First-principles data

Calculations on LaAs₂P₃ (space group P2₁/m, No. 11) with r2SCAN yield an average second-order on-site IFC of La atoms of 100 N/m, an average second-order on-site IFC of As atoms of 131 N/m and an average second-order on-site IFC of P atoms of 181 N/m.
Calculations on Sr₃Al₂Si₂ (strontium aluminum silicide) (space group Immm, No. 71) with r2SCAN yield an average second-order on-site IFC of Sr atoms of 60 N/m, an average second-order on-site IFC of Al atoms of 111 N/m and an average second-order on-site IFC of Si atoms of 90 N/m.